Calculated properties

orthorhombic SbB7N8 (space group Amm2) / GFN1-xTB (tight binding) / electronic DOS in a window of about ±0.4 eV centered on the Fermi energy 0.236 states/eV per atom
orthorhombic WSnSe4 (space group Pmn2_1), under an applied pressure of 4 GPa / rev-vdW-DF2 / electronic DOS in a window of about ±0.4 eV centered on the Fermi energy 0.442 states/eV per atom
V3O4 (space group Fd-3m) / PBE (remark: not the ground state; doubtful) / electronic DOS in a window of about ±0.4 eV centered on the Fermi energy 0.768 states/eV per atom
monoclinic Sn2SSeTe2 (space group Cm) / r²SCAN+rVV10 / electronic DOS in a window of about ±0.4 eV centered on the Fermi energy 0.379 states/eV per atom
tetragonal ZrMn4Al8 (space group I4/mmm), under an applied pressure of 6 GPa / r2SCAN / electronic DOS in a window of about ±0.4 eV centered on the Fermi energy 0.501 states/eV per atom
trigonal Li6In5Al (space group P3m1) / LDA / electronic DOS in a window of about ±0.4 eV centered on the Fermi energy 0.165 states/eV per atom
trigonal Ga3B3N4P2 (space group P3m1) / rev-vdW-DF2 / electronic DOS in a window of about ±0.4 eV centered on the Fermi energy 0.236 states/eV per atom
hexagonal Hf5CuSn3 (space group P6_3/mcm), (0001)-plane biaxial strain: -1% / r2SCAN / electronic DOS in a window of about ±0.4 eV centered on the Fermi energy 0.670 states/eV per atom / strain energy per atom 3.699 meV/atom / direction-averaged in-plane stress σ_ip (positive for tension) -3.052 GPa
orthorhombic Ta2WMoSe8 (space group Imm2) / r²SCAN+rVV10 / electronic DOS in a window of about ±0.4 eV centered on the Fermi energy 0.360 states/eV per atom
NbSeTe (space group P3m1), -3.6% biaxial strain in the (0001) plane / LDA / electronic DOS in a window of about ±0.4 eV centered on the Fermi energy 0.825 states/eV per atom
W3MoGe2Si6 (space group C2/m), -3% biaxial strain in the (100) plane / PBE / electronic DOS in a window of about ±0.4 eV centered on the Fermi energy 0.169 states/eV per atom / strain energy per atom 42.01 meV/atom / direction-averaged in-plane stress σ_ip (positive for tension) -16.75 GPa
tetragonal LiYZn6P5 (space group I4mm) / PBE+D3(BJ) / electronic DOS in a window of about ±0.4 eV centered on the Fermi energy 0.232 states/eV per atom
Cu2NiO4 (space group Imma), -1% biaxial strain in the (001) plane / PBE / electronic DOS in a window of about ±0.4 eV centered on the Fermi energy 0.666 states/eV per atom / strain energy per atom 0.882 meV/atom / direction-averaged in-plane stress σ_ip (positive for tension) -1.515 GPa
ZrGe2SiSe8 (space group Imm2), at 4 GPa / LDA / electronic DOS in a window of about ±0.4 eV centered on the Fermi energy 0.470 states/eV per atom
trigonal Zr2SSe3 (space group P-3m1), lattice fixed to that of Mo2SSe3 / r²SCAN+D3(BJ) / electronic DOS in a window of about ±0.4 eV centered on the Fermi energy 0.463 states/eV per atom
Sc2GaBN4 (space group Imm2) / PBEsol / electronic DOS in a window of about ±0.4 eV centered on the Fermi energy 0.114 states/eV per atom
trigonal Ag5SnPbO6 (space group P312), uniaxial [11-20] strain of -0.75% / r2SCAN / electronic DOS in a window of about ±0.4 eV centered on the Fermi energy 0.116 states/eV per atom
orthorhombic HfTa2Nb2N5 (space group Amm2) / LDA / electronic DOS in a window of about ±0.4 eV centered on the Fermi energy 0.358 states/eV per atom
tetragonal In2TeP (space group P4mm), under an applied pressure of 1 GPa / PBEsol / electronic DOS in a window of about ±0.4 eV centered on the Fermi energy 0.197 states/eV per atom
tetragonal Nb2MoO6 (space group P4_2/mnm), uniaxial [001] strain of -2.25% / r2SCAN / electronic DOS in a window of about ±0.4 eV centered on the Fermi energy 0.348 states/eV per atom / strain energy per atom 5.681 meV/atom / longitudinal stress in uniaxial tension (+) or compression (−) -7.219 GPa
GdS (space group Fm-3m) / r2SCAN / electronic DOS in a window of about ±0.4 eV centered on the Fermi energy 0.463 states/eV per atom / largest local spin magnetic moment μ_spin 6.816 μ_B
Ti3NiSi8 (space group Pm-3m) / PBEsol / electronic DOS in a window of about ±0.4 eV centered on the Fermi energy 0.635 states/eV per atom
orthorhombic CoNi2Si6 (space group Cmcm) / LDA (remark: doubtful) / electronic DOS in a window of about ±0.4 eV centered on the Fermi energy 0.152 states/eV per atom
orthorhombic HfNb2TiO8 (space group Cmm2), uniaxial [001] strain of +1.5% / LAK / electronic DOS in a window of about ±0.4 eV centered on the Fermi energy 0.361 states/eV per atom / spin polarisation in the vicinity of the Fermi level 91.32 % / largest local spin magnetic moment μ_spin 0.667 μ_B